Computed values

When the Si_Al–Ga_Al center in aluminium nitride (q = -1, point group Cs) is calculated with HSE06 at r2SCAN's lattice, the length of the shortest Si–N bond at the defect center in a supercell of 72 lattice sites with single-k-point sampling is 1.693 Å.